First-principles data

| Crystal | Symmetry | Theory | Result |
|---|---|---|---|
| Ca$_{2}$Ni$_{3}$Ga$_{4}$ | Fmmm | r²SCAN | states at the Fermi level per eV per atom of its element (Ca 3d) 0.24; states at the Fermi level per eV per atom of its element (Ni 3d) 0.57; states at the Fermi level per eV per atom of its element (Ga 4s) 0.063; states at the Fermi level per eV per atom of its element (Ga 4p) 0.43 |
| Sc$_{4}$Ni$_{2}$RhZn | R$\bar{3}$m | r²SCAN | states at the Fermi level per eV per atom of its element (Sc 3d) 0.50; states at the Fermi level per eV per atom of its element (Ni 3d) 0.53; states at the Fermi level per eV per atom of its element (Rh 4d) 0.24; states at the Fermi level per eV per atom of its element (Zn 3d) 0.010 |
| ScZnGaGe | Pmmm | r²SCAN | states at the Fermi level per eV per atom of its element (Sc 3d) 0.62; states at the Fermi level per eV per atom of its element (Zn 3d) 0.013; states at the Fermi level per eV per atom of its element (Ga 4s) 0.074; states at the Fermi level per eV per atom of its element (Ga 4p) 0.36; states at the Fermi level per eV per atom of its element (Ge 4s) 0.079; states at the Fermi level per eV per atom of its element (Ge 4p) 0.25 |
| Ba$_{8}$Y$_{3}$Pt$_{4}$O$_{18}$ | Pm$\bar{3}$m | r²SCAN | states at the Fermi level per eV per atom of its element (Ba 5d) 0.055; states at the Fermi level per eV per atom of its element (Y 4d) 0.079; states at the Fermi level per eV per atom of its element (Pt 5d) 1.71; states at the Fermi level per eV per atom of its element (O 2p) 0.32 |
| Sc$_{2}$Ni$_{3}$Si | R$\bar{3}$m | r²SCAN | states at the Fermi level per eV per atom of its element (Sc 3d) 0.51; states at the Fermi level per eV per atom of its element (Ni 3d) 0.35; states at the Fermi level per eV per atom of its element (Si 3p) 0.28 |
| Sr$_{3}$Pd$_{6}$Sn$_{2}$ | Im$\bar{3}$m | r²SCAN | states at the Fermi level per eV per atom of its element (Sr 4d) 0.51; states at the Fermi level per eV per atom of its element (Pd 4d) 0.30; states at the Fermi level per eV per atom of its element (Sn 5s) 0.032; states at the Fermi level per eV per atom of its element (Sn 5p) 0.98 |
| NiRhPtAl | I$\bar{4}$m2 | r²SCAN | states at the Fermi level per eV per atom of its element (Ni 3d) 1.04; states at the Fermi level per eV per atom of its element (Rh 4d) 0.63; states at the Fermi level per eV per atom of its element (Pt 5d) 0.30; states at the Fermi level per eV per atom of its element (Al 3p) 0.17 |
| Cu$_{3}$Si | Pm$\bar{3}$n | r²SCAN | states at the Fermi level per eV per atom of its element (Cu 3d) 0.15; states at the Fermi level per eV per atom of its element (Si 3p) 0.69 |
| Sc$_{3}$Ag$_{2}$In | P4/mmm | r²SCAN | states at the Fermi level per eV per atom of its element (Sc 3d) 1.05; states at the Fermi level per eV per atom of its element (Ag 4d) 0.072; states at the Fermi level per eV per atom of its element (In 5s) 0.022; states at the Fermi level per eV per atom of its element (In 5p) 0.23 |
| Rh$_{2}$PdSn$_{4}$ | C2/m | r²SCAN | states at the Fermi level per eV per atom of its element (Rh 4d) 0.34; states at the Fermi level per eV per atom of its element (Pd 4d) 0.14; states at the Fermi level per eV per atom of its element (Sn 5s) 0.049; states at the Fermi level per eV per atom of its element (Sn 5p) 0.28 |
| Hf2CoZn | P4/mmm | r²SCAN | states at the Fermi level per eV per atom of its element (Hf 5d) 1.18; states at the Fermi level per eV per atom of its element (Co 3d) 0.41; states at the Fermi level per eV per atom of its element (Zn 3d) 0.021 |
| Y5Fe2Cu | I4/mcm | r²SCAN | states at the Fermi level per eV per atom of its element (Y 4d) 0.82; states at the Fermi level per eV per atom of its element (Fe 3d) 0.69; states at the Fermi level per eV per atom of its element (Cu 3d) 0.062 |
| SrIr$_{2}$Si$_{2}$ | Fddd | r²SCAN | states at the Fermi level per eV per atom of its element (Sr 4d) 0.25; states at the Fermi level per eV per atom of its element (Ir 5d) 0.21; states at the Fermi level per eV per atom of its element (Si 3p) 0.18 |
| SrIrSiN | P4/nmm | r²SCAN | states at the Fermi level per eV per atom of its element (Sr 4d) 0.050; states at the Fermi level per eV per atom of its element (Ir 5d) 0.16; states at the Fermi level per eV per atom of its element (Si 3p) 0.043; states at the Fermi level per eV per atom of its element (N 2p) 0.046 |
| Zr6GaBi2 | P-62m | r²SCAN | states at the Fermi level per eV per atom of its element (Zr 4d) 0.44; states at the Fermi level per eV per atom of its element (Ga 4s) 0.005; states at the Fermi level per eV per atom of its element (Ga 4p) 0.066; states at the Fermi level per eV per atom of its element (Bi 6s) 0.002; states at the Fermi level per eV per atom of its element (Bi 6p) 0.079 |
| BaAuZn | C2/m | r²SCAN | states at the Fermi level per eV per atom of its element (Ba 5d) 0.83; states at the Fermi level per eV per atom of its element (Au 5d) 0.056; states at the Fermi level per eV per atom of its element (Zn 3d) 0.004 |
| Ni$_{12}$RhGe$_{3}$ | P4/mmm | r²SCAN | states at the Fermi level per eV per atom of its element (Ni 3d) 0.87; states at the Fermi level per eV per atom of its element (Rh 4d) 0.85; states at the Fermi level per eV per atom of its element (Ge 4s) 0.031; states at the Fermi level per eV per atom of its element (Ge 4p) 0.16 |
| GdNiAl$_{4}$Ge$_{2}$ | R$\bar{3}$m | r²SCAN | states at the Fermi level per eV per atom of its element (Gd 5d) 0.16; states at the Fermi level per eV per atom of its element (Gd 4f) 0.025; states at the Fermi level per eV per atom of its element (Ni 3d) 0.14; states at the Fermi level per eV per atom of its element (Al 3p) 0.13; states at the Fermi level per eV per atom of its element (Ge 4s) 0.005; states at the Fermi level per eV per atom of its element (Ge 4p) 0.16 |
| La$_{2}$Rh$_{4}$PtSb$_{3}$ | P$\bar{4}$m2 | r²SCAN | states at the Fermi level per eV per atom of its element (La 5d) 0.47; states at the Fermi level per eV per atom of its element (La 4f) 0.10; states at the Fermi level per eV per atom of its element (Rh 4d) 0.49; states at the Fermi level per eV per atom of its element (Pt 5d) 0.45; states at the Fermi level per eV per atom of its element (Sb 5s) 0.032; states at the Fermi level per eV per atom of its element (Sb 5p) 0.42 |
| La$_{8}$AgIn$_{2}$ | Immm | r²SCAN | states at the Fermi level per eV per atom of its element (La 5d) 1.14; states at the Fermi level per eV per atom of its element (La 4f) 0.13; states at the Fermi level per eV per atom of its element (Ag 4d) 0.061; states at the Fermi level per eV per atom of its element (In 5s) 0.031; states at the Fermi level per eV per atom of its element (In 5p) 0.23 |
| Au2MnSn | P4/mmm | r²SCAN | states at the Fermi level per eV per atom of its element (Au 5d) 0.056; states at the Fermi level per eV per atom of its element (Mn 3d) 0.26; states at the Fermi level per eV per atom of its element (Sn 5s) 0.078; states at the Fermi level per eV per atom of its element (Sn 5p) 0.33 |
| BaRh$_{2}$Ga$_{3}$ | Cmcm | r²SCAN | states at the Fermi level per eV per atom of its element (Ba 5d) 0.44; states at the Fermi level per eV per atom of its element (Rh 4d) 0.42; states at the Fermi level per eV per atom of its element (Ga 4s) 0.029; states at the Fermi level per eV per atom of its element (Ga 4p) 0.28 |
| Sn4AsTe2Se | P2/m | r²SCAN+rVV10 | states at the Fermi level per eV per atom of its element (Sn 5s) 0.15; states at the Fermi level per eV per atom of its element (Sn 5p) 0.16; states at the Fermi level per eV per atom of its element (As 4s) 0.023; states at the Fermi level per eV per atom of its element (As 4p) 0.47; states at the Fermi level per eV per atom of its element (Te 5s) 0.016; states at the Fermi level per eV per atom of its element (Te 5p) 0.31 |
| Fr2Hg3Po2 | C2/m | r²SCAN+rVV10 | states at the Fermi level per eV per atom of its element (Hg 5d) 0.00; states at the Fermi level per eV per atom of its element (Po 6p) 0.012 |
| TaW$_{3}$Mo$_{4}$ | Pmmm | r²SCAN | states at the Fermi level per eV per atom of its element (Ta 5d) 0.23; states at the Fermi level per eV per atom of its element (W 5d) 0.25; states at the Fermi level per eV per atom of its element (Mo 4d) 0.49 |
| Y6Sb2Te3S | C2/m | r²SCAN+rVV10 | states at the Fermi level per eV per atom of its element (Y 4d) 0.50; states at the Fermi level per eV per atom of its element (Sb 5s) 0.004; states at the Fermi level per eV per atom of its element (Sb 5p) 0.053; states at the Fermi level per eV per atom of its element (Te 5s) 0.004; states at the Fermi level per eV per atom of its element (Te 5p) 0.057; states at the Fermi level per eV per atom of its element (S 3p) 0.028 |
| SrLaPd$_{2}$In$_{4}$ | Amm2 | r²SCAN | states at the Fermi level per eV per atom of its element (Sr 4d) 0.36; states at the Fermi level per eV per atom of its element (La 5d) 0.90; states at the Fermi level per eV per atom of its element (La 4f) 0.079; states at the Fermi level per eV per atom of its element (Pd 4d) 0.14; states at the Fermi level per eV per atom of its element (In 5s) 0.076; states at the Fermi level per eV per atom of its element (In 5p) 0.45 |
| CrPd$_{2}$ | Pnma | r²SCAN | states at the Fermi level per eV per atom of its element (Cr 3d) 1.44; states at the Fermi level per eV per atom of its element (Pd 4d) 0.64 |
| Y$_{2}$Pd$_{4}$CuP$_{3}$ | P$\bar{4}$m2 | r²SCAN | states at the Fermi level per eV per atom of its element (Y 4d) 0.50; states at the Fermi level per eV per atom of its element (Pd 4d) 0.25; states at the Fermi level per eV per atom of its element (Cu 3d) 0.11; states at the Fermi level per eV per atom of its element (P 3p) 0.32 |
| La$_{3}$AuGa$_{3}$ | C2/m | r²SCAN | states at the Fermi level per eV per atom of its element (La 5d) 0.62; states at the Fermi level per eV per atom of its element (La 4f) 0.078; states at the Fermi level per eV per atom of its element (Au 5d) 0.076; states at the Fermi level per eV per atom of its element (Ga 4s) 0.014; states at the Fermi level per eV per atom of its element (Ga 4p) 0.47 |
| Ti$_{2}$FeRu$_{4}$RhB$_{2}$ | P2/m | r²SCAN | states at the Fermi level per eV per atom of its element (Ti 3d) 0.39; states at the Fermi level per eV per atom of its element (Fe 3d) 0.32; states at the Fermi level per eV per atom of its element (Ru 4d) 0.43; states at the Fermi level per eV per atom of its element (Rh 4d) 0.32; states at the Fermi level per eV per atom of its element (B 2p) 0.086 |
| V$_{4}$ZnInC$_{2}$ | P$\bar{6}$m2 | r²SCAN | states at the Fermi level per eV per atom of its element (V 3d) 0.83; states at the Fermi level per eV per atom of its element (Zn 3d) 0.018; states at the Fermi level per eV per atom of its element (In 5s) 0.008; states at the Fermi level per eV per atom of its element (In 5p) 0.12; states at the Fermi level per eV per atom of its element (C 2p) 0.033 |